{"formula": "gallium(III) nitride", "case": "complex formed by germanium on the gallium site and a vacant nitrogen site, N↑ − N↓ equivalent to 1 μB at q = +1 and 0 μB at q = 0", "xc": "DFT-r2SCAN", "remark": "such barriers missed their lab check, and real ones can be far lower", "classical electron capture barrier at charge +1 from the configuration coordinate diagram [eV]": 0.01, "Marcus barrier for electron capture in charge state +1 [eV]": 0.01, "classical hole trapping barrier from configuration-coordinate potential energy curves, defect charge 0 before capture [eV]": 0.97, "hole capture barrier from Marcus theory (initial charge state 0) [eV]": 0.82}
{"formula": "N2O* → N2* + O* on Ru(0001) precovered with 2.9 PF3/nm²", "case": "1.02 nm² surface supercell", "xc": "RPBE//rev-vdW-DF2", "E_a from the adsorbed reactant [eV]": 0.01, "transition-state energy relative to the separately adsorbed products [eV]": 3.21, "E_a,app (from the gas-phase reactant) [eV]": 0.11, "ΔE_TS relative to the clean surface (gas-phase reference for both) [eV]": 0.23}
{"formula": "α-Al2O3(0001) (hydroxylated, bridging OH: 15.3 nm⁻²)", "case": "band of the O-C stretch of CH3 bonded to O (2 modes per cell) at the reacting site after the step O-H* + SiPh(OMe)3 → O-SiPh(OMe)2* + MeOH, 1.4 nm² supercell", "xc": "DFT-PBEsol", "remark": "not checked against measurements; the product may have lower forms", "IR intensity per cell with the field normal to the surface [km/mol]": 63}
{"formula": "Mo2N", "sg": "I41/amd", "case": "V migration by the interstitial mechanism", "xc": "DFT-r2SCAN", "Bader charge on V at the saddle point [e]": 0.73, "m_V at the TS [μ_B]": 0, "transition-state relaxation volume [Å³]": 16.2, "minimum V-N distance at the transition state [Å]": 1.98, "minimum V-Mo distance at the transition state [Å]": 2.14}
{"formula": "the gas-phase protolysis Ti(CH3)2Cp2 + HI → Ti(CH3)Cp2I + CH4", "xc": "PBE0-D3(BJ)//ωB97X-D3(BJ)", "remark": "the same calculation in ωB97M-V missed its lab check on activation energies", "enthalpy of the singlet transition state for step 1 of 2 relative to the separated reactants at 298 K [kJ/mol]": -10.5}
{"formula": "bixbyite indium sesquioxide", "sg": "No. 206", "case": "complex formed by hafnium on the indium site and nitrogen on the oxygen site, lowest-energy configuration for each charge state", "xc": "DFT-HSE06", "remark": "the pair may not be bound; the supercell may bias an open shell's anisotropy; a charge isn't stable at this strain; not checked against measurements", "E_f(ε) − E_f(0) for charge state q = +1 with E_F at the VBM, biaxial strain ε = -2% in the (001) plane, most favorable orientation [meV]": 26, "E_f(ε) − E_f(0) for charge state q = +1 with E_F at the VBM, biaxial strain ε = +2% in the (001) plane, most favorable orientation [meV]": -57, "change in defect formation energy at -1% strain under uniaxial stress along [110] for charge state +1, most favorable orientation, Fermi level at the VBM [meV]": 4}
{"formula": "α-cristobalite SiO2(101) with 4.9 single silanols per nm²", "case": "band of the symmetric C-H stretch of CH3 bonded to Ga (2 modes per cell) at the reacting site after the step Hf-O-H* + GaMe3 → Hf-O-GaMe2* + CH4 (earlier: HfCl4 binds at O-H and loses Cl as HCl, then H2O replaces the grafted group's Cl with OH, releasing HCl (three times)), 1.6 nm² cell", "xc": "r²SCAN+rVV10", "remark": "the product may have lower forms", "mean internuclear distance r of the bonds taking part in the stretch [Å]": 1.093, "longitudinal Cartesian force constant between the bonded atoms [eV/Å²]": 30.4}
{"formula": "H loss from adsorbed CH3CH2OH to give CH2CH2OH* and H* on Rh(111) after preadsorption of 1.9 C5H5 per nm²", "case": "1.57 nm² surface supercell", "xc": "rev-vdW-DF2", "remark": "this method missed its lab check on clean surfaces' barriers; it binds differently on the clean surface; the clean surface's cell may differ in width", "ΔE_TS relative to the clean surface (gas-phase reference for both) [eV]": 0.21}